NaYIn2I6 (R3) by hybrid DFT (HSE06) => effective mass of electrons 1.39 m_0
Co2NiAg3 (P3m1), (0001) in-plane biaxial strain of +2% by DFT (PBEsol) => ε_⊥ (normal to the (0001) plane) -1.497 %
Sc2NbVO8 (Amm2) by DFT (r2SCAN) => unit cell dimension a 6.524 angstrom, unit-cell parameter b 5.845 angstrom, unit-cell edge length c 8.581 angstrom, density ρ 3.672 g/cm3, average distance from each atom to its closest neighbor 1.821 angstrom
YbAsO4 (ytterbium orthoarsenate) (I41/amd) by DFT (PBEsol) => effective mass of electrons 0.41 m_0
CuGaSiTe4 (I-4) by DFT (PBEsol) => harmonic average of the effective mass of holes over crystal directions 0.214 m_0, G_VRH 21.14 GPa, VRH Young's modulus 52.95 GPa, C11 55.61 GPa, C12 18.91 GPa
Sc4BiSe3 (Pmmm), +1.2% uniaxial strain parallel to [010] by PBEsol+SOC => density of states N(E) averaged over approximately E_F ± 0.2 eV 0.589 states/eV per atom
ZrTaPd8 (Cmmm) by MACE-MPA-0 (machine-learned potential) => mean atomic volume 16.2 Å3/atom
C5H3At2N (Fmm2), in the unit cell of C5H3I2N by r²SCAN+D3(BJ) => computed E_g^dir 3.160 eV